Simulation summary

Within detailed balance with unit sticking on rev-vdW-DF2, Si(CH3)3(OC(CH3)(CHC(CH3)(O))) adsorbed on Mo(110) (remark: this method missed its lab check on binding energies) is found to have a log10 k_des(200 °C) in s⁻¹ of -14.9, a log10 k_des(300 °C) in s⁻¹ of -8.6 and a log10 k_des(400 °C) in s⁻¹ of -4.2.
SiH2Br2 on the Si-terminated (111) surface of C54-phase TiSi2 was studied in detailed balance with unit sticking on optB88-vdW//rev-vdW-DF2 (remark: the same calculation in rev-vdW-DF2 missed its lab check on binding energies; some starts fell apart, so it may be short-lived), where its log10 k_des(200 °C) in s⁻¹ equals 10.9, its log10 k_des(300 °C) in s⁻¹ equals 11.9 and its log10 k_des(400 °C) in s⁻¹ equals 12.5.
H2 on Co/Si-terminated CoSi(100) was studied in detailed balance with unit sticking on RPBE//rev-vdW-DF2 (remark: the same calculation in rev-vdW-DF2 missed its lab check on binding energies), where its log10 k_des(200 °C) in s⁻¹ equals 10.8, its log10 k_des(300 °C) in s⁻¹ equals 11.5 and its log10 k_des(400 °C) in s⁻¹ equals 11.9.
CH2NH adsorbed on the Ru (10-11) facet was studied in detailed balance with unit sticking on r²SCAN+rVV10//rev-vdW-DF2 (remark: the same calculation in rev-vdW-DF2 missed its lab check on binding energies), where its log10 k_des(200 °C) in s⁻¹ equals -10.7, its log10 k_des(300 °C) in s⁻¹ equals -5.7 and its log10 k_des(400 °C) in s⁻¹ equals -2.2.
SiF4 adsorbed on W(110) was studied in detailed balance with unit sticking on r²SCAN+rVV10//rev-vdW-DF2 (remark: the same calculation in rev-vdW-DF2 missed its lab check on binding energies), where its log10 k_des(200 °C) in s⁻¹ equals 11.8, its log10 k_des(300 °C) in s⁻¹ equals 12.2 and its log10 k_des(400 °C) in s⁻¹ equals 12.5.
SiI4 adsorbed on Si-terminated hexagonal MoSi2(10-11) was studied in detailed balance with unit sticking on optB88-vdW//rev-vdW-DF2 (remark: the same calculation in rev-vdW-DF2 missed its lab check on binding energies), where its log10 k_des(200 °C) in s⁻¹ equals 8.4, its log10 k_des(300 °C) in s⁻¹ equals 9.9 and its log10 k_des(400 °C) in s⁻¹ equals 10.8.
CH3CH2CHCH2 adsorbed on the Ir (211) facet was studied in detailed balance with unit sticking on rev-vdW-DF2 (remark: this method missed its lab check on binding energies), where its log10 k_des(200 °C) in s⁻¹ equals -4.8, its log10 k_des(300 °C) in s⁻¹ equals -0.9 and its log10 k_des(400 °C) in s⁻¹ equals 1.8.
CH3CH(CH3)NH2 on the Si-terminated (111) surface of CoSi2 was studied in detailed balance with unit sticking on RPBE//rev-vdW-DF2 (remark: the same calculation in rev-vdW-DF2 missed its lab check on binding energies), where its log10 k_des(200 °C) in s⁻¹ equals 12.8, its log10 k_des(300 °C) in s⁻¹ equals 13.5 and its log10 k_des(400 °C) in s⁻¹ equals 13.9.
Within detailed balance with unit sticking on rev-vdW-DF2, Al(N(CH3)2)3* on Al-terminated RuAl(100) (remark: this method missed its lab check on binding energies) is found to have a log10 k_des(200 °C) in s⁻¹ of -10.9, a log10 k_des(300 °C) in s⁻¹ of -5.5 and a log10 k_des(400 °C) in s⁻¹ of -1.8.
N2 adsorbed on the Rh (111) facet was studied in detailed balance with unit sticking on optB88-vdW//rev-vdW-DF2 (remark: the same calculation in rev-vdW-DF2 missed its lab check on binding energies), where its log10 k_des(200 °C) in s⁻¹ equals 9.2, its log10 k_des(300 °C) in s⁻¹ equals 10.2 and its log10 k_des(400 °C) in s⁻¹ equals 10.9.